Simulation summary

compound & symmetry & system & theory & remark & result \\
\hline
β-Ga2O3 (C2/m) with B on 4.17% of the Ga sites (1.6×10²¹ cm⁻³) & - & periodic array of neutral dopants, site beside 4 O, at the undoped r2SCAN lattice, site symmetry m, no spin-orbit coupling & HSE06 on r²SCAN geometries & not checked against measurements; another form is close in energy, and other methods may prefer it & dopant-induced energy shift of the lowest-lying state split from the valence-band edge 0.051 eV; VBM spectral weight (lowest split component) 65 %; doping shift ΔEv of the second-lowest-energy component of the split VB edge 0.203 eV; Bloch spectral weight of the second level of the split VBM in order of increasing energy 8 % \\
gas-phase reaction AlMeCl2(AsH3) → AlMeCl2 + AsH3 & - & - & ωB97M(2)//PBE0-D3(BJ) & this method missed its lab check & enthalpy of bond dissociation at 298 K 45.9 kJ/mol \\
wurtzite AlN & P63mc & C on N's site next to a vacancy of Al, charge -2, atom: N with 3 Al at 1.80 to 1.82 Å, 2.1 Å from the defect & r²SCAN ΔSCF & such values missed their lab check & N 1s XPS chemical shift relative to the defect-free host -2.59 eV; initial-state contribution to the N 1s core-level shift relative to the perfect crystal -2.19 eV; screening contribution to the N 1s binding-energy shift with respect to the pristine crystal -0.40 eV \\
Si & - & complex of substitutional boron and substitutional indium, lowest-energy structure taken separately for each charge & HSE06 & the spin is unsure & relaxation volume ΔV_rel of the 0 charge state -3.0 Å^3; formation energy sensitivity to equibiaxial tensile strain in the (001) plane for the defect with charge 0, ∂E_form/∂ε 23 meV/%; rate of change of the formation energy with uniaxial-stress tensile strain along [110], q = 0, lowest value over orientations -22 meV/%; maximum ∂E_form/∂ε over orientations, uniaxial tension along [110] with lateral relaxation, charge state 0 43 meV/% \\
reaction MoOCl4(g) + 5/2 Si2H6(g) → MoSi2(s) + 2 SiCl2(g) + SiO(g) + 15/2 H2(g) & - & - & optB88-vdW//rev-vdW-DF2 & this method missed its lab check, putting depositions too far uphill & ΔE_rxn (electronic) 0.18 eV; ΔG_rxn (200 °C, each gas at 1 bar) -4.11 eV; ΔG_rxn (300 °C, each gas at 1 bar) -4.92 eV; ΔG_rxn (400 °C, each gas at 1 bar) -5.73 eV \\
the gas-phase reaction ZnMe(iPr) → ZnHMe + propene & - & - & PBE0-D3(BJ) & not checked against measurements & one-step enthalpic barrier at 298 K 187.0 kJ/mol; entropy of activation at 298 K and 1 bar (one step) 1 J/(mol K) \\
isolated neutral Li–Tl atom pair & - & ΔE = E_pair − ΣE_atom, lowest electronic state identified & scalar-relativistic LDA & not checked against measurements; lacks spin-orbit coupling, which matters here & energy relative to the separated atoms at R = 1.3 Å 11.58 eV; energy relative to the separated atoms at R = 1.4 Å 7.789 eV; energy relative to the separated atoms at R = 1.5 Å 5.192 eV; energy relative to the separated atoms at R = 1.6 Å 3.396 eV; energy relative to the separated atoms at R = 1.8 Å 1.295 eV; energy relative to the separated atoms at R = 2 Å 0.213 eV \\
homogeneous gas reaction in which IrH(CO)₃ oxidatively adds H₂O to afford IrH₂(OH)(CO)₃ & - & - & PW6B95-D3(BJ)//ωB97X-D3(BJ) & the same calculation in ωB97M-V missed its lab check on transition metals' reaction enthalpies & ΔH_rxn at 298 K 24.5 kJ/mol \\
InN & - & phosphorus replacing nitrogen, defect conc. 1E20/cm³, charge 0 & HSE06 (partly with r²SCAN force constants) + T-matrix and Boltzmann transport & the same calculation in r2SCAN missed its lab check & lattice thermal conductivity perpendicular to the c axis at 300 K 75.9 W/m·K; κph(300 K) along c 79.6 W/m·K \\
wet chemical oxidation of the In-P bond in InP (cluster model InCl₂(H₂O)-PH₂) by aqueous Br₂ & - & stepwise oxidative pathway, 1 M etchant, 3 added explicit waters & LC-ωPBE-D3(BJ)/SMD//B3LYP-D4 & this method missed its lab check; the change with temperature is unreliable; rough, as its top isn't a saddle; the metal has fewer neighbors than in many solids, so may react far more easily than its film; the metal may hold too few waters; ωB97M-V's barriers on metals are below measured ones & base-10 logarithm of the per-bond Eyring rate in s⁻¹ at 80 °C and an etchant concentration of 1 mol L⁻¹ 8.5 \\
CoSi₂ & Fm-3m, #225 & complex of one Co atom on an Si site and one Si vacancy & r2SCAN & not checked against measurements; its lowest form is 2 × Si vacancy plus Co interstitial; a lower path may exist & migration activation volume 5.5 Å^3; imaginary mode frequency at the transition state (absolute value) 3.6 THz \\
amorphous mixed oxide of indium, gallium and zinc in the atomic proportions 5:1:3 & - & O atom (of those within 4 Å) whose 1s level changes most at an O vacancy (charge +2) & r²SCAN ΔSCF & not checked against measurements; a learned potential made the glass; some sites aren't minima in HSE06; some sites include a lasting rearrangement of the glass & O 1s XPS BE shift variability between sites (1 SD, n = 16) 0.33 eV \\
gas-phase dissociation GaMe2(OMe) → GaMe(OMe) + CH3 & - & - & PBE0-D3(BJ)//ωB97X-D3(BJ) & not checked against measurements & bond dissociation energy at 0 K 3.08 eV \\
α-cristobalite SiO₂(101) at a coverage of 4.9 NH₂ nm⁻² & - & band of the wag of NH2 bonded to Hf and Si (the lower in wavenumber of 2 such; one mode per cell) at the reacting site after the step N-H* + HfCl4 → N-HfCl3* + HCl, computational cell 1.6 nm² in area & rev-vdW-DF2 & such values missed their lab check in r2SCAN+rVV10; one of several forms of this termination; the product may have lower forms & ν̃_harm 881 cm^-1 \\
amorphous Si3N4 with 4.3 NH2 and 4.3 NH per nm² & - & reaction C6H4N3* + H* → benzotriazole at a full inhibitor layer of benzotriazole (bound by benzotriazole + NH2* → C6H4N3* + NH3; 3.4 per nm²), 1.16 nm² cell & HSE06-D3(BJ)//r²SCAN+rVV10 & r2SCAN+rVV10 missed its lab check on layers' densities and losses; its edge-sharing tetrahedra may be unusually reactive; one patch of a glass that a learned potential made; the products lie above the transition state; the saddle may be that of another motion; the slab has a lower form & activation energy Ea 3.22 eV; greatest barrier out of a local minimum on the reaction path 3.44 eV \\
anatase (TiO₂) & - & nickel replacing titanium, lowest-energy structure taken separately for each charge & HSE06 & an unsure charge correction; the supercell may bias an open shell's anisotropy; not checked against measurements & formation enthalpy change ΔHf of the defect (q = -1, EF = E_VBM) at +1.5% hydrostatic volumetric strain 30 meV; formation enthalpy change of the defect in charge state -1 with +2% equibiaxial strain in the (001) plane, Fermi energy at the valence-band edge -217 meV; formation energy relative to the unstrained crystal at +1% strain under [100] uniaxial stress, charge -1, Fermi energy at the valence band edge -53 meV \\
gas-phase ion-pair formation e⁻ + AlH2(OEt) → AlH2⁻ + OEt⁺ (rearranged) + e⁻ & - & - & ωB97M-V//ωB97X-D3(BJ) & not checked against measurements & thermodynamic threshold energy at 0 K 10.11 eV \\
clean Cu(111) vs. SiOCH modelled as methylated a-SiO₂ with 2.8 Si-CH₃/nm² and 1.4 OH/nm² & - & initial uptake of bis(ethylcyclopentadienyl)ruthenium after the inhibitor bis(dimethylamino)dimethylsilane (100 Pa; a layer with a one-molecule gap in each cell wherever it stays, which leaves SiOCH with none), under 10 Pa of precursor & transition-state theory on r²SCAN+rVV10 (no better than guessing on published processes) & this method missed its lab check on sticking probabilities; first steps on ideal surfaces, not a film's selectivity; one patch of a glass that a learned potential made; the slab may have a lower form; this approach missed its lab check on selectivity; uptake on Cu(111) may be too high; uptake on SiOCH may be too high & log10[uptake rate on Cu(111) / uptake rate on SiOCH] at 250 °C 15.8; log10[uptake rate on Cu(111) / uptake rate on SiOCH] at 350 °C 12.6 \\
NbCl5 adsorbed on hydroxylated α-Al2O3(0001), with 15.3 bridging OH per nm² & - & coverage 0.73 per nm², intact & r²SCAN+rVV10 & not checked against measurements; a bond of the surface opens & E_slab+ads − E_slab − E_ads,free -1.26 eV \\
gaseous TaHF4 & - & name: tetrafluorohydridotantalum & binary-encounter-Bethe (BEB) theory on Hartree-Fock orbitals with an ωB97M-V threshold & not checked against measurements; Hartree-Fock's electronic state may differ from DFT's & Maxwellian electron-impact ionization rate coefficient at Te = 2 eV 2.2e-17 m³/s; Maxwellian electron-impact ionization rate coefficient at Te = 3 eV 3.1e-16 m³/s; Maxwellian electron-impact ionization rate coefficient at Te = 5 eV 3.5e-15 m³/s; Maxwellian electron-impact ionization rate coefficient at Te = 10 eV 2.9e-14 m³/s \\
N vacancy near the interface of Si₃N₄ on the polar faces of GaN & - & GaN side of interface 1, the Ga-face (0001) of GaN facing Si₃N₄, 3.9 Å in, 4 Ga neighbours & HSE06 & one site in one model; this method missed its lab check & Fermi level position above the GaN VBM where the stable charge state changes between +3 and +1 0.47 eV; depth of the (+3/+1) level below the GaN conduction band minimum 2.74 eV; ε(+3/+1) − E_VBM, a-Si₃N₄ -0.09 eV; thermodynamic transition level (+3/+1), energy below the conduction band minimum of amorphous Si₃N₄ 4.53 eV; Fermi level position above the GaN VBM where the stable charge state changes between +1 and 0 2.82 eV; depth of the (+1/0) level below the GaN conduction band minimum 0.39 eV \\
the gas-phase dissociative ionization e⁻ + IrCp(CO) → Ir(CO) + Cp⁺ + 2 e⁻ & - & - & B2GP-PLYP-D3(BJ)//ωB97X-D3(BJ) & not checked against measurements; a ground state's spin is unsure & thermodynamic threshold energy at 0 K 11.43 eV \\
antipolar orthorhombic (Pbca) Hf0.5Zr0.5O2 with Sc on 6.25% of the cation sites, compensating vacancies on 1.56% of the O sites and uncompensated vacancies on 1.56% of the O sites & - & stress-free, one quasi-random Hf15Zr15Sc2O62 cell & LDA & not checked against measurements & total energy difference with respect to the polar Pca2_1 polymorph -15.1 meV per formula unit \\
gas-phase reaction Ge(iPrCp)2 → Ge(iPrCp) + iPrCp & - & - & ωB97M-V//PBE0-D3(BJ) & not checked against measurements & enthalpy of bond dissociation at 298 K 266.4 kJ/mol; Gibbs free energy change of the reaction at 298 K and 1 bar 201 kJ/mol; Gibbs free energy change of the reaction at 500 K and 1 bar 154 kJ/mol; Gibbs free energy change of the reaction at 700 K and 1 bar 108 kJ/mol \\